Calculated properties

compound  space group  case  method  volume [Å³ per atom]
CuLa  P63/mmc, hexagonal  -  PBEsol  24.1
InAl4P3As2  R3m  at 4.5 GPa  r²SCAN  21.3